First-principles data

With DFT-PBEsol, we obtain for a cobalt-on-palladium substitution (12-fold site) in Pd$_5$HgAs (space group P4/mmm) (substituted fraction x = 1/20) an energy of substitution of 1.40 eV.
Calculations on the (100) surface plane of ordered PtGe$_{0.5}$Si$_{0.5}$ (space group Pmc2$_1$) (9.1 Å slab) with r2SCAN+SOC yield a DOS within ~0.2 eV of E$_F$ of 0.345 states/eV per atom.
Calculations on a neutral N interstitial in La8SiSb5 (space group I-4) (28-atom cell, from the pure elements) with MACE-MPA-0 (machine-learned potential) yield an energy of formation of -1.61 eV.
With DFT (r2SCAN), we obtain for ordered In$_{0.375}$Ga$_{0.625}$As (space group Fmm2) a length of lattice vector a of 8.238 Å, a lattice constant b of 8.238 Å and a lattice constant c of 23.39 Å.
With PBEsol+DMFT, we obtain for SrV$_3$O$_7$ (space group Pmmn) a largest persistent d-electron local moment in the paramagnet of 1.019 μB and a largest instantaneous d-shell magnetic moment of 1.603 μB.
With DFT-PBEsol, we obtain for Ru substituting for In in InBi (space group P4/nmm) (1 in 16) a length of lattice vector a of 4.973 Å, a lattice constant c of 4.660 Å, a mean distance between the dopant and its 12 nearest neighbours of 3.392 Å and a per-atom volume change ΔV/V$_0$ of -1.624 %.
With DFT (r2SCAN), we obtain for the (11$\bar{2}$0) surface plane of CsScS$_2$ (space group P6$_3$/mmc) (3.8 Å slab) an EA of 2.00 eV.
Calculations on the (10-10) surface of TaMnGe (space group P-62m) (22.2 Å film) with DFT-PBEsol yield a magnetic moment of 0.33 μB per atom.